DFT (PBE) gives NbInC2 (space group P63mc, #186) (remark: without LO-TO splitting) a highest phonon wavenumber at q = 0 (without LO–TO splitting) of 817 1/cm.